Computed values

Rb2AgSbCl6 [P21/c] was studied in r2SCAN+rVV10, where its heat of formation equals -1.53 eV per atom. Within DFT (r2SCAN), the Ba-Mg compound Ba6Mg23 [Fm-3m] is found to have a shortest Mg–Mg bond length of 3.11 Å and a shortest Ba–Mg distance of 3.66 Å. the Zr-In-Bi compound Zr5InBi3 [P6_3/mcm] was studied in DFT (r2SCAN), where its shear modulus equals 56.0 GPa, its elastic modulus (E) equals 142 GPa, its negative ratio of transverse to axial strain equals 0.27, its mass density equals 9.56 g/cm^3, its bulk modulus equals 103 GPa and its universal elastic anisotropy (AU) equals 0.17. the Rh-Zn compound RhZn7 [Fm-3m] was studied in DFT (r2SCAN), where its ħω_p equals 6.39 eV, its vF,rms equals 8.21 ×10⁵ m/s and its bulk resistivity × electron mean free path equals 10.6 ×10⁻¹⁶ Ω m². Within DFT (r2SCAN), Zr2Rh4Zn3 [C2/m] is found to have a DOS(EF) of 0.42 per eV per atom. the Ca-Pd compound Ca7Pd3 [P6_3mc] was studied in DFT (r2SCAN), where its imaginary part of the interband dielectric function at 0.5 eV equals 65, its imaginary part of the interband dielectric function at 0.75 eV equals 45, its imaginary part of the interband dielectric function at 1 eV equals 36, its imaginary part of the interband dielectric function at 1.25 eV equals 26, its imaginary part of the interband dielectric function at 1.5 eV equals 17 and its imaginary part of the interband dielectric function at 2 eV equals 7.3. Within r2SCAN+rVV10, BaSeS2 [P-42_1m] is found to have a main component Vzz of the EFG tensor at S of 24.0 ×10²¹ V/m², an electric field gradient asymmetry η at the sulfur nucleus of 0.15, a S quadrupolar coupling constant CQ (absolute value) of 40.3 MHz and a highest NQR transition frequency for S of 20.2 MHz. YPd3Ga2 [P63/mmc] was studied in DFT (r2SCAN), where its Y 4d orbital occupancy per atom equals 1.9, its normalized first moment of the occupied Y 4d projected density of states about EF equals -2.77 eV, its Pd 4d orbital occupancy per atom equals 9.3, its normalized first moment of the occupied Pd 4d projected density of states about EF equals -3.56 eV, its Ga 4s orbital occupancy per atom equals 1.2 and its normalized first moment of the occupied Ga 4s projected density of states about EF equals -6.92 eV. Within DFT (r2SCAN), mercury (Hg) [Im-3m] is found to have an average interband dielectric loss factor ε″ over the 800–2500 nm band of 1.3. the Nb-W-Mo compound Nb4W5Mo [P4/mmm] was studied in DFT (r2SCAN), where its hyperbolic window width equals 0.00 eV and its average interband dielectric loss factor ε″ over the 800–2500 nm band equals 31. Within DFT (r2SCAN), Ti3TaRu2 [P4/mmm] is found to have an optical reflectivity R at 450 nm of 56 %, an optical reflectivity R at 550 nm of 58 %, an optical reflectivity R at 633 nm of 58 % and an optical reflectivity R at 650 nm of 57 %. the thallium lead mercury iodide Tl2PbHgI6 [P1] was studied in r2SCAN+rVV10, where its Hg 5d orbital occupancy per atom equals 10, its centroid of the occupied Hg 5d PDOS (E_VBM = 0) equals -6.33 eV, its I 5p orbital occupancy per atom equals 5.3 and its centroid of the occupied I 5p PDOS (E_VBM = 0) equals -1.44 eV. Within r2SCAN+rVV10, Cs2NbSe2S [C2/m] is found to have a S quadrupolar coupling constant CQ (absolute value) of 3.51 MHz and a highest NQR transition frequency for S of 1.78 MHz. Li4ZnReO6 [C2] was studied in DFT (r2SCAN), where its electron effective mass m* equals 3.80 mₑ. Within r2SCAN+rVV10, CsCuAuBr6 [P1] is found to have a heat of formation of -0.66 eV per atom. Within DFT (r2SCAN), BaCrSe2F [P2_1/m] is found to have a spin splitting between the valence band edges of 0.20 eV and a CBM offset between the two spin channels of 0.58 eV. Within r2SCAN+rVV10, C7H7IN2O [C2/c] is found to have a heat of formation of -0.09 eV per atom. Within DFT (r2SCAN), the Ca-Mg-Au compound Ca3Mg2Au3 [P6_3/mcm] is found to have a heat of formation of -0.68 eV per atom. Within r2SCAN+rVV10 shifted to the HSE06 gap, Bi3CmS6 [P21/m] is found to have a calculated optical absorption onset relative to Eg of 0.30 eV, an energy at which direct absorption first reaches 10 per micrometre of 2.68 eV, an α_direct at λ = 589 nm of 0.38 per μm and an ideal PCE at 0.5 μm absorber thickness (direct transitions only) of 16.4 %. the Zr-Bi compound Zr3Bi [P2_1/m] was studied in DFT (r2SCAN), where its elastic constant C11 equals 116 GPa, its elastic constant C12 equals 72.7 GPa, its elastic constant C13 equals 70.1 GPa, its elastic constant C22 equals 134 GPa, its elastic constant C23 equals 79.2 GPa and its elastic constant C33 equals 109 GPa. Within DFT (r2SCAN), BaPt3GaSi [Cmcm] is found to have a calculated Eg (with SOC) of 0.00 eV. Within DFT (r2SCAN), Rb3KTl2F6 [C2/m] is found to have an avg. Bader vol. (Rb) of 25.5 Å³, an avg. Bader vol. (K) of 19.9 Å³, an avg. Bader vol. (Tl) of 29.6 Å³ and an avg. Bader vol. (F) of 17.1 Å³. Within DFT (r2SCAN), the Au-Zn-In compound Au2ZnIn [P2_1/m] is found to have an elastic constant C44 of 3.0 GPa, an elastic constant C55 of 17.4 GPa, an elastic constant C66 of 28.5 GPa, an elastic constant C15 of -2.6 GPa, an elastic constant C25 of 5.0 GPa and an elastic constant C35 of 3.7 GPa. Within r2SCAN shifted to the HSE06 gap + SOC, freieslebenite AgPbSbS3 is found to have a long-wavelength index of refraction of 3.43, an electronic dielectric constant of 11.8, a real refractive index (589 nm) of 4.06, a birefringence in the long-wavelength limit of 0.147, a refractive-index anisotropy at 589 nm of 0.422 and an energy at which direct absorption first reaches 1 per micrometre of 1.25 eV. Rb2ClF6 [I4/mmm] was studied in hybrid DFT (HSE06), where its calculated electronic band gap equals 2.05 eV. SrMn3O6 [Cc] was studied in r2SCAN+U, where its heat of formation equals -2.21 eV per atom. the Sr-La-In compound Sr2LaIn [P4mm] was studied in DFT (r2SCAN), where its unscreened free-carrier plasma energy ħω_p equals 2.37 eV, its minimum unscreened plasma energy over polarizations equals 1.30 eV, its lowest plasmon frequency equals 9.30 eV, its negative of the ratio of the real to the imaginary part of the permittivity at 633 nm equals 0.58, its solar absorptivity of the opaque material equals 42 % and its visible transmittance T_vis at a film thickness of 10 nm equals 40 %. Within r2SCAN+rVV10, NiGeTe4 [P2/m] is found to have a Ni 3d orbital occupancy per atom of 8.8, a normalized first moment of the occupied Ni 3d projected density of states about EF of -2.54 eV, a Ge 4s orbital occupancy per atom of 1.6, a normalized first moment of the occupied Ge 4s projected density of states about EF of -8.57 eV, a Ge 4p orbital occupancy per atom of 2.5 and a Te 5s orbital occupancy per atom of 1.9. T′-Pr2CuO4 [I4/mmm] was studied in DFT (r2SCAN), where its separation of the two highest valence bands in the VBM spin channel equals 0.25 eV. Within DFT (r2SCAN), the Ca-Pd-Al compound CaPd2Al2 [I4/mmm] is found to have an imaginary part of the interband dielectric function at 3 eV of 4.0 and an imaginary part of the interband dielectric function at 5 eV of 4.9. the potassium palladium telluride K2PdTe2 [Immm] was studied in hybrid DFT (HSE06), where its calculated Eg^dir equals 1.93 eV, its calculated Eg (with SOC) equals 0.78 eV and its calculated minimum direct band gap with spin-orbit coupling equals 1.85 eV. the gallium tantalum fluoride GaTa2F11 [Ibam] was studied in r2SCAN shifted to the HSE06 gap, where its long-wavelength index of refraction equals 1.57, its electronic dielectric constant equals 2.45, its real refractive index (589 nm) equals 1.59, its birefringence in the long-wavelength limit equals 0.048, its refractive-index anisotropy at 589 nm equals 0.053 and its Abbe's number equals 35.